monoclinic Al2Se3 in No. 9, under biaxial strain of +2% in the (001) plane
functional: r²SCAN
ε_s: 8.4

orthorhombic Y3NbO7 in No. 63
functional: r2SCAN+D3(BJ)-ATM
lowest q = 0 optical phonon frequency ν_opt (minus sign if imaginary): -91.16 1/cm
average electronic part of the relative permittivity: 4.526
polarization-averaged long-wavelength refractive index: 2.127